Computed values

Compound	Space group	Theory	Remark	Excess enthalpy over a mechanical mixture of Fm-3m CaF2 and Fm-3m MgF2 [meV/atom]
tetragonal CaMgF4	P4/mmm	PBEsol	doubtful: it includes the strain energy of another functional's geometry	40.13